DFT results

[GGA-PBE] Ge5 Ni8 Si3 (Pm): electronic DOS in a window of about ±0.4 eV centered on the Fermi energy = 0.313 states/eV per atom
[revTPSS] D019 Ni₃Sn, lead-for-tin substitution (PbSn), 1/6 substitution: electronic DOS in a window of about ±0.4 eV centered on the Fermi energy = 0.750 states/eV per atom
[PW91] Al1 Ru1 (R3̄m): electronic DOS in a window of about ±0.4 eV centered on the Fermi energy = 0.751 states/eV per atom
[GGA-PBEsol] Co3 Fe1 (Pm3̄m): electronic DOS in a window of about ±0.4 eV centered on the Fermi energy = 1.095 states/eV per atom, spin polarization near the Fermi level = -51.31 %, highest spin moment of any atom = 2.577 μ_B
[GGA-PBE] Ta3Al5 (P4/mmm), Ga substituting for Al (next to 8 Al and 4 Ta), 1 in 20: electronic DOS in a window of about ±0.4 eV centered on the Fermi energy = 0.429 states/eV per atom
[GGA-PBEsol] Li2CdPd (Fm-3m), neutral Li vacancy, 32-atom cell: electronic DOS in a window of about ±0.4 eV centered on the Fermi energy = 0.317 states/eV per atom
[r2SCAN meta-GGA] Si7 Sn9 (Cmm2): electronic DOS in a window of about ±0.4 eV centered on the Fermi energy = 0.045 states/eV per atom
[GGA-PBEsol] tetragonal WSi2 (I4/mmm), under +2% of biaxial strain in the (001) plane: electronic DOS in a window of about ±0.4 eV centered on the Fermi energy = 0.126 states/eV per atom
[PBE+D3] Sn2S2SeTe (P3m1), under -0.75% of biaxial strain in the (0001) plane (on the ordered crystal's own axes): electronic DOS in a window of about ±0.4 eV centered on the Fermi energy = 0.304 states/eV per atom
[WC] C54 TiSi₂ (Fddd), gallium-for-silicon substitution (GaSi), 4.17% Ga doping: electronic DOS in a window of about ±0.4 eV centered on the Fermi energy = 0.380 states/eV per atom
[WC] Fe1 Ni1 (Fmmm): electronic DOS in a window of about ±0.4 eV centered on the Fermi energy = 0.914 states/eV per atom, spin polarization near the Fermi level = -44.97 %, highest spin moment of any atom = 2.675 μ_B [measured: Fe0.5Ni0.5 (alloy, Fm-3m): ordered moment = 2.54 μB (single crystal, for Fe, 300 K, disordered, neutron scattering)]
[rev-vdW-DF2] WN (P63mc), (10-10) surface, 7.6 Å film: electronic DOS in a window of about ±0.4 eV centered on the Fermi energy = 0.589 states/eV per atom
[r2SCAN meta-GGA] C5 Hf6 (C2/m): electronic DOS in a window of about ±0.4 eV centered on the Fermi energy = 0.215 states/eV per atom
[GGA-PBEsol] MoSiC2 (P3m1), B substituting for C (site 4 of 6), 1 in 24: electronic DOS in a window of about ±0.4 eV centered on the Fermi energy = 0.453 states/eV per atom
[r2SCAN meta-GGA] V4 Zn5 (I4/mmm) (remark: doubtful: the average over energy may be far from the value at the Fermi level itself, and can even change the other way): electronic DOS in a window of about ±0.4 eV centered on the Fermi energy = 0.587 states/eV per atom
[r2SCAN meta-GGA] Ca3Cu2O4Cl2 (I4/mmm), neutral F interstitial, 44-atom cell: electronic DOS in a window of about ±0.4 eV centered on the Fermi energy = 0.148 states/eV per atom